DFT results

Calculations on a (110)-oriented InAu surface (No. 123) (5.3 Å film) with PET-OMAD-S (machine-learned potential) yield a surface energy γ of 0.47 J m⁻².
Calculations on a (110)-oriented SnP surface (No. 107) (8.1 Å film) with PET-MAD-S 1.6 (machine-learned potential) yield a surface energy γ of 0.53 J m⁻².
Calculations on the (10-10) surface of wurtzite ZnS (P63mc) (13.1 Å film) with SCAN (remark: doubtful: it includes the strain energy of another functional's geometry) yield a surface energy γ of 0.52 J m⁻².
Calculations on the (001) surface of B20 CoSi (P213) (8.8 Å film) with LAK (remark: doubtful: it includes the strain energy of another functional's geometry) yield a surface energy γ of 1.91 J m⁻².
Calculations on a (11$\bar{2}$0)-oriented HfSiC$_2$ surface (No. 160) (5.0 Å film) with PBE yield a surface energy γ of 1.71 J m⁻².
Calculations on a (001)-oriented Ag surface (No. 225) (12.2 Å film) with PBEsol yield a surface energy γ of 1.10 J m⁻². Measurements on Ag (Fm-3m) find a mean surface energy of 1.14 J/m² (crystal-vapour).
Calculations on a (10$\bar{1}$1)-oriented GeP$_3$ surface (No. 166) (5.1 Å film) with PBEsol yield a surface energy γ of 0.49 J m⁻².
Calculations on the (001) surface of WMo (Imma) (8.9 Å film) with LDA (remark: doubtful: it includes the strain energy of another functional's geometry) yield a surface energy γ of 3.43 J m⁻².
Calculations on the (001) surface of CdSnO3 (C2/m) (7.2 Å film) with PBE yield a surface energy γ of 0.81 J m⁻².
Calculations on the (0001) surface of α-Ga2O3 (R-3c) (6.8 Å film) with PBE+D3(BJ) (remark: doubtful: it includes the strain energy of another functional's geometry) yield a surface energy γ of 1.42 J m⁻².
Calculations on a (010)-oriented ordered GeS$_{0.2}$Te$_{0.8}$ surface (No. 8) (4.1 Å film) with LDA (remark: doubtful: it includes the strain energy of another functional's geometry) yield a surface energy γ of 0.36 J m⁻².
With r2SCAN, we obtain for a (100)-oriented Mo$_3$Nb$_2$ surface (No. 12) (6.5 Å film) a surface energy γ of 3.25 J m⁻².
Calculations on a (110)-oriented ordered CdS$_{0.5}$Se$_{0.5}$ surface (No. 123) (8.3 Å film) with WC (remark: doubtful: it includes the strain energy of another functional's geometry) yield a surface energy γ of 0.34 J m⁻².
With LDA, we obtain for the (010) surface of Pt2GeSi (P21/m) (7.4 Å film) (remark: doubtful: it includes the strain energy of another functional's geometry) a surface energy γ of 1.56 J m⁻².
Calculations on a (010)-oriented Cd$_2$MgC$_3$N$_6$ surface (No. 12) (5.2 Å film) with LDA (remark: doubtful: it includes the strain energy of another functional's geometry) yield a surface energy γ of 0.69 J m⁻².
Calculations on a (001)-oriented Bi$_2$ZnO$_6$ surface (No. 136) (5.0 Å film) with PET-OMat-S (machine-learned potential) yield a surface energy γ of 1.54 J m⁻².
With WC, we obtain for a (10$\bar{1}$0)-oriented wurtzite BN surface (8.8 Å film) a surface energy γ of 2.24 J m⁻².
Calculations on a (110)-oriented SnS$_2$ surface (No. 122) (7.6 Å film) with PBE (remark: doubtful: it includes the strain energy of another functional's geometry) yield a surface energy γ of 0.55 J m⁻².
With CHGNet 0.3.0 (machine-learned potential), we obtain for a (10$\bar{1}$0)-oriented hcp Ni surface (No. 194) (12.9 Å film) a surface energy γ of 1.82 J m⁻². When Ni (Fm-3m) is measured, the mean surface energy is 1.94 J/m² (at melting point, in vacuum, zero creep).
With PET-OMAD-S (machine-learned potential), we obtain for a (100)-oriented Al$_4$CuTi surface (No. 129) (4.0 Å film) a surface energy γ of 1.21 J m⁻².
Calculations on the (11-20) surface of TiRh (R-3m) (5.9 Å film) with PBEsol yield a surface energy γ of 1.97 J m⁻².
With r2SCAN, we obtain for a (11$\bar{2}$0)-oriented PbSiGe$_2$ surface (No. 156) (8.3 Å film) (remark: doubtful: it includes the strain energy of another functional's geometry) a surface energy γ of 0.71 J m⁻².
Calculations on a (001)-oriented WTa$_2$Si$_6$ surface (No. 21) (6.5 Å film) with r2SCAN (remark: doubtful: it includes the strain energy of another functional's geometry) yield a surface energy γ of 2.37 J m⁻².
Calculations on a (100)-oriented RhTe$_2$ surface (No. 58) (10.8 Å film) with PET-OMAD-S (machine-learned potential) yield a surface energy γ of 0.97 J m⁻².
With EAM (force field), we obtain for the (111) surface of Pt (Fm-3m) (6.9 Å film) a surface energy γ of 1.45 J m⁻². When Pt (Fm-3m) is measured, the mean surface energy is 2.28 J/m² (polycrystal).
Calculations on a (100)-oriented C54 TiSi$_2$ surface (6.0 Å film) with PBEsol yield a surface energy γ of 2.40 J m⁻².
With rigid-ion Morse (force field), we obtain for a (100) slab of bridgmanite (MgSiO$_3$) (No. 62) (4.9 Å film) a surface energy γ of 1.69 J m⁻².
Calculations on a (010)-oriented BaSe$_2$ surface (No. 15) (7.2 Å film) with r2SCAN yield a surface energy γ of 0.62 J m⁻².
With EAM (force field), we obtain for a (10$\bar{1}$0)-oriented Ti$_2$Zr surface (No. 191) (8.1 Å film) a surface energy γ of 1.42 J m⁻².
Calculations on a (101)-oriented L1₀-ordered AgAu surface (14.4 Å film) with MACE-MPA-0 (machine-learned potential) yield a surface energy γ of 0.67 J m⁻².
With MACE-MPA-0 (machine-learned potential), we obtain for a (111)-oriented Mn surface (No. 225) (10.1 Å film) a surface energy γ of 2.22 J m⁻².
Calculations on a (010)-oriented NiPtGe$_2$ surface (No. 31) (11.2 Å film) with PW91 (remark: doubtful: it includes the strain energy of another functional's geometry) yield a surface energy γ of 1.45 J m⁻².